SrY2P in R-3m by HISS+SOC => calculated VBM–CBM gap 0.00 eV
NaBO$_{2}$ in #36, -1.5% uniaxial deformation along [010] by DD-RSH-CAM => calculated VBM–CBM gap 9.35 eV